{"formula": "AsSTh", "sg": "P4/nmm", "xc": "DFT (r2SCAN)", "E_form [eV per atom]": -1.76}
{"formula": "cesium tetrafluoroaluminate", "sg": "I4_1/a", "xc": "DFT (r2SCAN)", "E_form [eV per atom]": -3.58}
{"formula": "LiRbTe", "sg": "P4/nmm", "xc": "DFT (r2SCAN)", "E_form [eV per atom]": -1.25}
{"formula": "Ru2AlSb", "sg": "Fm-3m", "xc": "DFT (r2SCAN)", "E_form [eV per atom]": -0.36}
{"formula": "NdS2Tl", "sg": "R-3m", "xc": "r²SCAN+rVV10", "E_form [eV per atom]": -1.68}
{"formula": "NbO15P5", "sg": "P1", "xc": "DFT (r2SCAN)", "E_form [eV per atom]": -2.27}
{"formula": "TeO2", "sg": "P-421m", "xc": "DFT (r2SCAN)", "E_form [eV per atom]": -1.05, "lab value": "TeO2 (P41212): formation enthalpy = -77.3 kcal/mol (298 K)"}
{"formula": "rock salt yttrium monoselenide", "sg": "Fm-3m", "xc": "r²SCAN+rVV10", "E_form [eV per atom]": -2.04}